Calculations on the Ba–vacancy complex (Ba_Hf–Vac_O) in monoclinic HfO₂ (O sublattice position coordinated by 3 Hf atoms, mean separation 2.08 Å, total spin magnetization 0 μB (charge state +2), 1 μB (charge state +1)) with HISS (remark: one charge is never the lowest (negative U); one vibration describes it poorly; such values missed their lab check) yield an effective phonon frequency ħΩ for charge state +2 in the +2/+1 configuration coordinate diagram of 61 meV, a Huang–Rhys factor S for relaxation in charge state +1 from the geometry of charge state +2 of 140 and an effective phonon frequency ħΩ for charge state +1 in the +2/+1 configuration coordinate diagram of 31 meV. Calculations on a Mn substitutional on Ti in rutile TiO₂ in No. 136 (M_tot = 4 μ_B at q = +1, M_tot = 3 μ_B at q = 0) with HISS (remark: the same atoms are lower as another defect; depends on the cell's size; such values missed their lab check) yield an effective phonon frequency ħΩ for charge state +1 in the +1/0 configuration coordinate diagram of 36 meV, a Franck–Condon energy E_FC in final charge state 0, from the ground-state geometry of initial charge state +1 of 1.36 eV, a Huang–Rhys factor S for relaxation in charge state 0 from the geometry of charge state +1 of 33, an effective phonon frequency ħΩ for charge state 0 in the +1/0 configuration coordinate diagram of 37 meV and a PL FWHM (0 K, electron capture, initial charge +1) of 0.56 eV. Calculations on a Ga substitutional on Zr in baddeleyite (ZrO₂) (M_tot = 1 μ_B at q = 0, M_tot = 0 μ_B at q = -1) with hybrid DFT (HSE06) (remark: the same atoms are lower as another defect; such values missed their lab check) yield an effective phonon frequency ħΩ for charge state 0 in the 0/-1 configuration coordinate diagram of 30 meV, a Franck–Condon energy E_FC in final charge state -1, from the ground-state geometry of initial charge state 0 of 1.41 eV, a Huang–Rhys factor S for relaxation in charge state -1 from the geometry of charge state 0 of 38, an effective phonon frequency ħΩ for charge state -1 in the 0/-1 configuration coordinate diagram of 33 meV and a PL FWHM (0 K, electron capture, initial charge 0) of 0.56 eV. With DFT (r2SCAN), we obtain for the B–Li complex (B_Ga–Li_Ga) in α-GaN (M_tot = 1 μ_B at q = -1, M_tot = 0 μ_B at q = -2) (remark: such values missed their lab check) an effective phonon frequency ħΩ for charge state -1 in the -1/-2 configuration coordinate diagram of 39 meV, a Franck–Condon energy E_FC in final charge state -2, from the ground-state geometry of initial charge state -1 of 0.71 eV, a Huang–Rhys factor S for relaxation in charge state -2 from the geometry of charge state -1 of 13, an effective phonon frequency ħΩ for charge state -2 in the -1/-2 configuration coordinate diagram of 49 meV and a PL FWHM (0 K, electron capture, initial charge -1) of 0.48 eV. With hybrid DFT (HSE06), we obtain for a Fe substitutional on Hf in HfZrO₄ in No. 7 (M_tot = 6 μ_B at q = 0, M_tot = 5 μ_B at q = -1) (remark: the same atoms are lower as another defect; the spin is unsure; such values missed their lab check) an effective phonon frequency ħΩ for charge state 0 in the 0/-1 configuration coordinate diagram of 29 meV, a Franck–Condon energy E_FC in final charge state -1, from the ground-state geometry of initial charge state 0 of 1.31 eV, a Huang–Rhys factor S for relaxation in charge state -1 from the geometry of charge state 0 of 35, an effective phonon frequency ħΩ for charge state -1 in the 0/-1 configuration coordinate diagram of 32 meV and a PL FWHM (0 K, electron capture, initial charge 0) of 0.55 eV. Calculations on Na on In's site in zinc-blende InP in F-43m (net spin 0 μB at charge 0 and 1 μB at charge -1) with HISS (remark: the spin is unsure; one vibration describes it poorly; such values missed their lab check) yield an effective phonon frequency ħΩ for charge state 0 in the 0/-1 configuration coordinate diagram of 31 meV, a Huang–Rhys factor S for relaxation in charge state -1 from the geometry of charge state 0 of 68 and an effective phonon frequency ħΩ for charge state -1 in the 0/-1 configuration coordinate diagram of 26 meV. With DD-r2SCAN, we obtain for interstitial Te in zinc-blende CdTe in F-43m (net spin 0 μB at charge +2 and 1 μB at charge +1) (remark: the same atoms are lower as another defect; one vibration describes it poorly; such values missed their lab check) an effective phonon frequency ħΩ for charge state +2 in the +2/+1 configuration coordinate diagram of 11 meV, a Huang–Rhys factor S for relaxation in charge state +1 from the geometry of charge state +2 of 120, an effective phonon frequency ħΩ for charge state +1 in the +2/+1 configuration coordinate diagram of 8 meV and a PL FWHM (0 K, electron capture, initial charge +2) of 0.18 eV. Calculations on N on O's site next to interstitial H in beta-Ga2O3 in C2/m (on the O site with 3 Ga neighbours at a mean 1.87 Å, net spin 0 μB at charge +2 and 1 μB at charge +1, in a metastable form at charge +1) with DFT (r2SCAN) (remark: one charge is never the lowest (negative U); the pair isn't bound at some charges; such values missed their lab check) yield an effective phonon frequency ħΩ for charge state +2 in the +2/+1 configuration coordinate diagram of 72 meV and an effective phonon frequency ħΩ for charge state +1 in the +2/+1 configuration coordinate diagram of 34 meV.